Simulation summary

According to binary-encounter-Bethe (BEB) theory on G0W0 levels//ωB97X-D3(BJ), gaseous Hf(OH)3 (name: trihydroxohafnium) (remark: not checked against measurements) has a total electron ionization cross section at 8 eV of 0.377 Å², a total electron ionization cross section at 10 eV of 0.813 Å², a total electron ionization cross section at 12 eV of 1.21 Å², a total electron ionization cross section at 15 eV of 2.68 Å², a total electron ionization cross section at 20 eV of 4.95 Å² and a total electron ionization cross section at 30 eV of 7.98 Å².